First-principles data

formula	space group	system	functional	remark	result
C15 Cr$_2$Ti	-	$\mathrm{Ir_{Cr}}$ defect, 1 in every 16 substituted	r2SCAN+rVV10	-	DOS near E$_F$ (about ±0.4 eV) 0.633 states/eV per atom
Au$_2$Pd$_5$V (100) surface	I4/mmm, No. 139	d$_{slab}$ = 7.9 Å	r2SCAN meta-GGA	doubtful	vacuum work function 4.98 eV
ScInGaN3	Cc	Cd substituting for Sc, 1 in 6	PBE0-1/3	doubtful	calculated largest energy gap near the Fermi level 2.311 eV
GaAu$_3$Sr	P4/nmm, No. 129	-	SCAN	doubtful: it includes the strain energy of another functional's geometry	E$_{form}$ -0.71 eV atom⁻¹
AlAsSe$_3$	C2/m, No. 12	$\mathrm{I_{Se}}$ defect (next to 2 Al and 1 As), 1 in every 18 substituted	PET-OMAD-S+D3(BJ) (machine-learned potential)	doubtful: it relaxed to a cell whose proportions differ from the given one's by over 8%	ΔE$_{sub}$ -0.17 eV
AlGa$_4$AsSb$_4$ (010) surface	Cm, No. 8	d$_{slab}$ = 4.3 Å	DFT (PBEsol)	-	surface energy γ 0.48 J m⁻²
silica	Cc, No. 9	$\mathrm{Ag_{Si}}$ defect (site 2 of 2), 1 in every 12 substituted	HSE06 hybrid DFT	-	ΔE$_{sub}$ 13.73 eV
NiAl2	I4/mmm	-	r2SCAN meta-GGA	-	lattice parameter a 3.997 angstrom; lattice parameter c 11.19 angstrom; ρ 4.187 g/cm³; avg. NN distance r$_{NN}$ 2.425 angstrom; min. internuclear distance 2.395 angstrom
Cu$_2$Au$_2$Ni$_3$CoN$_2$	Fmmm, No. 69	-	DFT-LDA	-	DOS near E$_F$ (about ±0.4 eV) 0.739 states/eV per atom; degree of spin polarisation around E$_F$ -26.06 %; maximum site-projected spin moment 0.994 μB
keithconnite (Pd$_{20}$Te$_7$)	-	$\mathrm{Al_{Pd}}$ defect (site 1 of 4), 1 in every 20 substituted	r2SCAN+SOC	doubtful: it includes the strain energy of another functional's geometry	ΔE$_{sub}$ -0.91 eV
Zr$_2$Hf$_4$CN$_5$ (010) surface	C2/m, No. 12	d$_{slab}$ = 14.5 Å	r2SCAN+SOC	-	vacuum work function 3.08 eV
Zr3C2Sn	P63/mmc	Mo substituting for Zr (3-fold site), 1 in 18	r2SCAN+SOC	-	DOS near E$_F$ (about ±0.4 eV) 0.329 states/eV per atom
MoNbS$_3$Se	Cm, No. 8	-	HSE06+D3(BJ)	-	magnetic moment 0.11 μB/atom
NiLaO$_6$I (11$\bar{2}$0) surface	P312, No. 149	d$_{slab}$ = 7.8 Å	r2SCAN+rVV10	-	VBM depth below vacuum 5.82 eV
AgPdSr$_2$ (010) surface	P2$_1$/m, No. 11	d$_{slab}$ = 4.6 Å	r2SCAN+SOC	doubtful	DOS near E$_F$ (about ±0.2 eV) 0.625 states/eV per atom
SnGe$_4$Si$_7$	P3m1, No. 156	$\mathrm{Sn_{Si}}^{×}$ defect (site 5 of 7), 36-atom simulation cell, with respect to the elemental phases	PET-OMat-S (machine-learned potential)	-	formation energy E$_f$ 0.22 eV
trirutile Bi$_2$MgO$_6$	-	$\mathrm{Fe_{Bi}}$ defect, 1 in every 8 substituted	HSE06 hybrid DFT	-	ΔE$_{sub}$ 0.93 eV
ordered Mg$_{0.125}$Cd$_{0.875}$Te	Cm, No. 8	$\mathrm{S_{Te}}$ defect (site 3 of 8), 1 in every 24 substituted	RS-DDH	-	calculated largest energy gap near the Fermi level 1.436 eV; calculated occupied-unoccupied gap 1.436 eV
GaHgCoRh	F$\bar{4}$3m, No. 216	-	r2SCAN meta-GGA	-	DOS near E$_F$ (about ±0.4 eV) 0.542 states/eV per atom; degree of spin polarisation around E$_F$ -25.10 %; maximum site-projected spin moment 1.629 μB
Al$_5$NiFe$_4$	P4/mmm, No. 123	$\mathrm{Ag_{Ni}}$ defect, 1 in every 4 substituted	r2SCAN meta-GGA	doubtful	DOS near E$_F$ (about ±0.4 eV) 0.549 states/eV per atom; degree of spin polarisation around E$_F$ -39.96 %; net spin magnetic moment per cell 18.81 μB; maximum site-projected spin moment 2.419 μB
Ni$_8$Co$_4$Fe (100) surface	C2/m, No. 12	d$_{slab}$ = 7.8 Å	r2SCAN meta-GGA	-	DOS near E$_F$ (about ±0.2 eV) 0.904 states/eV per atom; degree of spin polarisation around E$_F$ -70.47 %; maximum site-projected spin moment 3.056 μB
magnesium germanium phosphide	I$\bar{4}$2d, No. 122	$\mathrm{Ni_{Ge}}$ defect, 1 in every 8 substituted	PBEsol+SOC	doubtful	net spin magnetic moment per cell 0.166 μB; maximum site-projected spin moment 0.052 μB; max. abs. orbital moment on a single atom 0.003 μB
TiPd$_3$La$_2$Ge$_4$	C222, No. 21	-	r2SCAN meta-GGA	-	lattice parameter a 6.065 angstrom; length of lattice vector b 6.067 angstrom; lattice parameter c 10.76 angstrom
V$_5$Si	Cmmm, No. 65	-	MVS	-	DOS near E$_F$ (about ±0.2 eV) 0.773 states/eV per atom